CK2N4Na2Si in Cm, no. 8 / LDA (remark: doubtful: it includes the strain energy of another functional's geometry) / energy of mixing from K4SiCN4 and Na4SiCN4 in the C2/m structure 40.35 meV/atom